First-principles data

Crystal, Space group, System, Functional, Remark, Result
W(110) (clean surface), -, "reaction Hf(MeCp)2Me(OMe) → Hf(MeCp)2(OMe)* + Me* (Hf(MeCp)2Me(OMe) = methoxo(methyl)bis(methylcyclopentadienyl)hafnium) at a full inhibitor layer of butanal (bound by butanal → C4H7O* + ½ H2; 4.0 per nm²), 1.48 nm² slab cell, gas phase at 10 Pa", transition-state theory on r2SCAN+rVV10, "not checked against measurements; an unconfirmed saddle; the product can fall back, so it assumes a further step that takes 1 s; with estimated vibrations", "log10 of the site-normalized net reaction rate in s⁻¹ at 150 °C, with competing channels neglected -29.9; log10 of the site-normalized net reaction rate in s⁻¹ at 250 °C, with competing channels neglected -27.5; log10 of the site-normalized net reaction rate in s⁻¹ at 350 °C, with competing channels neglected -25.8"
XeF2 adsorbate on Si–CH3-functionalized α-cristobalite SiO2(101) (Si–CH3: 4.9 nm⁻²), -, "non-dissociative adsorption, θ = 0.61 nm⁻²", r2SCAN+rVV10, "at best metastable, as a reacted form is lower in r2SCAN+rVV10", surface deformation energy 0.04 eV; adsorbate deformation energy 0.00 eV; E_int between the deformed adsorbate and surface -0.34 eV; E_c^nl contribution to E_ads -0.20 eV; ΔZPE of adsorption 0.01 eV; highest harmonic vibrational frequency of the adsorbate 536 cm^-1
step in which adsorbed Ta(CH3)3Cl and adsorbed AlH(CH3)2Cl react to give adsorbed TaH(CH3)3Cl and adsorbed Al(CH3)2Cl on Al-terminated Al3Ta(110), -, -, rev-vdW-DF2, this method puts whole depositions too far uphill, Δ_rE for separately adsorbed species -0.14 eV
Σ9 (114)[1-10] symmetric tilt boundary in fcc Rh, -, -, RPBE, the same calculation in r2SCAN missed its lab check, grain boundary energy per unit area 1.109 J m⁻²
V2AlC, P63/mmc, "vacancy-mediated Cu diffusion, substitutional on the Al site, paired with V_Al", PBEsol on r2SCAN geometries, the same calculation in r2SCAN missed its lab check; diffusion in real samples may be far faster, activation energy for diffusion including the vacancy formation energy relative to bulk aluminum 3.88 eV
amorphous InGaZnO4, -, "O atom (bonded to 1 In, 1 Ga and 1 Zn at 1.82 to 2.10 Å) (the lower in coupling of 2 such), defect-free, quenched sample 5", LAK on r2SCAN geometries, such values missed their lab check; a learned potential made the glass, C_Q (e²qQ/h) of ¹⁷O 5.30 MHz
gaseous Mo(NtBu)(NH2), -, name: amido(tert-butylimido)molybdenum, ωB97X-D3(BJ), -, net Hirshfeld charge on the Mo atom 0.47 e; net charge on the tert-butylimido ligand from Hirshfeld population analysis -0.25 e; stockholder (Hirshfeld) charge on the amido ligand -0.22 e; Hirshfeld spin population on the Mo atom 2.98; Hirshfeld spin population on the NtBu ligand -0.04; sum of Hirshfeld atomic spin populations over the amido ligand 0.07
"HfO2:Be (Pca2₁, 3.12% cation-site substitution, 1.56% of O sites vacant for charge balance)", -, "zero external stress, random alloy modelled by one Hf31BeO63 SQS", HSE06 hybrid DFT, -, "mean static k value at fixed strain 21.0; static dielectric constant along the long a axis at fixed strain 18.2; static relative permittivity ε_r along the b axis at constant strain 22.5; ε_cc(0) at fixed strain, c being the polar axis 22.1"
the aqueous cleavage of the As-O bond of As(OH)2-OAs(OH)2 (a cluster model of the native oxide of a III-V compound of As) by HCl, -, "3 further explicit waters, etchant at 1 mol/L, its parts already together, direct path with no adduct", r2SCAN-D4/SMD//B3LYP-D4, this method missed its lab check, Gibbs free energy of the reactant complex relative to the separated reactants at 25 °C 8.1 kJ mol⁻¹; free-energy barrier from the separated reactants for As–Cl bond formation and As–O bond cleavage with hydrogen transfer at 25 °C 41.8 kJ mol⁻¹; Gibbs free energy of the product complex relative to the separated reactants at 25 °C 7.5 kJ mol⁻¹
the gas-phase reaction [La(NEtMe)3]2 → 2 La(NEtMe)3, -, -, r2SCAN-D4//PBE0-D3(BJ), not checked against measurements, dissociation enthalpy at 298 K 190.0 kJ mol⁻¹
amorphous indium gallium zinc oxide with an atomic ratio of In:Ga:Zn = 1:1:2, -, "Zn atom (bonded to 4 O at 1.93 to 2.04 Å) (the lower in coupling of 2 such), pristine structure from quench run 4", r2SCAN meta-GGA, such values missed their lab check; a learned potential made the glass, ⁶⁷Zn quadrupole coupling C_Q (eQV_zz/h) -14.9 MHz; asymmetry parameter of the nuclear quadrupole interaction 0.82
Ti(OiPr)4 adsorbed on bare Cu(111), -, "non-dissociative adsorption, θ = 0.67 nm⁻²", r2SCAN+rVV10, -, shortest O-Cu bond length between adsorbate and surface 2.22 Å; largest-magnitude change in Ti-O bond length on adsorption (signed) 0.038 Å; largest-magnitude change in C-O bond length on adsorption (signed) 0.031 Å
clean RuAl(110), -, "surface Ru atom (bonded to 6 Al and 4 Ru, and to Cl of the adsorbate; 0.1 Å above the adsorbate-free surface's top heavy atom; one of 2 alike) beside reacted SiH2Cl2 (split into ClSi (on Ru), 2 × H (on Ru) and Cl (on Al and Ru)), adsorbed at an areal density of 1.00/nm²", r2SCAN on r2SCAN+rVV10 geometries, other products may be lower, "initial-state Bader charge of Ru (no core hole) -1.55 e; Bader charge on Ru in the core-hole state, including the charge of the hole -1.41 e"
single F atom adsorbed on Ir(111), -, -, RPBE, not checked against measurements, "E_ads (vs. isolated atom, negative = bound) -3.165 eV"
Si–Cl bond cleavage in SiCl3-Cl by H2O in aqueous solution, -, "neat H₂O, associative path, 3 added explicit H₂O", PBE0-D3(BJ)/SMD//B3LYP-D4, this method missed its lab check, "largest free energy barrier at 25 °C measured from the reactants or any preceding minimum 52.0 kJ mol⁻¹; log₁₀(k_TST/s⁻¹) per bond (pure H₂O, 25 °C) 3.7"
h-BN, P63/mmc, interstitial Zn, G0W0 from r2SCAN + r2SCAN+rVV10 relaxation energies, a lower state may be missing; the host's gap may be too narrow; not converged with the cell's size; not checked against measurements, charge-state transition level (+1/0) referenced to the VBM 3.15 eV; acceptor ionization energy (0/−1) 5.70 eV